Calculated properties

When cubic cesium plutonium iodide (Cs2PuI6) (Fm-3m) is calculated with r²SCAN+U, the Pu-site μ_spin magnitude (incl. SOC) is 4.12 μB.
When Fr2LiGdAt6 (Fm-3m) is calculated with r²SCAN+rVV10, the Gd-site μ_spin magnitude (incl. SOC) is 6.99 μB.
We ran r²SCAN on monoclinic Fe2Pd5Au5 intermetallic (C2/m) and found that its Fe-site μ_spin magnitude (incl. SOC) is 3.54 μB.
When Fr2WF6 (I4/mmm) is calculated with r²SCAN+U, the W-site μ_spin magnitude (incl. SOC) is 0.89 μB and the total spin moment (SOC included) is 1.93 μB per formula unit.